Calculated properties

compound	system	theory	remark	site-averaged initial-state O 1s CLBE shift relative to the same sites without the defect [eV]
a-InGaZnO4 model prepared by cooling at 3 K/ps	12 O atoms (those within 4 Å of the defect) at an O vacancy holding one H (charge +1; as H on metal; the missing O was bonded to 2 In and 1 Ga; nearest metals Ga at 1.9 Å, In at 2.0 Å, In at 2.4 Å, Ga at 3.3 Å and Zn at 3.4 Å)	r2SCAN	not checked against measurements; a learned potential made the glass; without the cell's charged background, about 0.2 eV higher per unit of positive charge	0.09